When an F atom (in F4Mo; bonded to Mo; F-Mo 1.83 Å; one of 2 alike) of reacted MoF6 (split into F3Mo (on N) and 3 × F (on Si)) on bare (0001) β-Si3N4 (at a coverage of 0.67/nm²) is calculated with r2SCAN on r2SCAN+rVV10 geometries (remark: the surface is metastable, as it has a lower form; other products may be lower; less sure, as electrons probably drifted into a level that the hole pulls down), the Bader charge on core-ionised F, counting the hole's positive charge is 0.06 e and the adsorbate Bader electron gain in the core-hole state (overstates charge transfer) is 0.51.